DFT results

Calculations on RuZrK2O6 in #38 with DFT-HSE06 yield a calculated band gap of 0.00 eV.
Calculations on MoV2O8 in #35 with HSE12 yield a calculated band gap of 2.64 eV.
With GW (G0W0@HSE06), we obtain for SrAg2GeCl6 in #146 a calculated band gap of 5.33 eV.
With DFT-r2SCAN, we obtain for Sc5ZrC3 in #8 a calculated band gap of 0.00 eV.
With HLE17, we obtain for CGe2Pb5 in #121 a calculated band gap of 0.00 eV.
With HISS, we obtain for Pd3Nb in #69 a calculated band gap of 0.00 eV.
With HSE12s, we obtain for NiCu2Mo in #123 a calculated band gap of 0.00 eV.
Calculations on YTeBr in #129 (constrained to the YTeCl lattice) with DFT-HSE06 yield a calculated band gap of 1.16 eV.
With DFT-HSE06, we obtain for BaAl4Ge2Si in P4/mmm a calculated band gap of 0.00 eV.
With DFT (LDA), we obtain for TiHfSe4 in #10 a calculated band gap of 0.00 eV.
With TPSS, we obtain for CsAcSe2 in P63/mmc (+1.6% biaxial strain in the (11-20) plane) a calculated band gap of 2.58 eV.
With DFT-HSE06, we obtain for GaNiV4 in #65 a calculated band gap of 0.00 eV.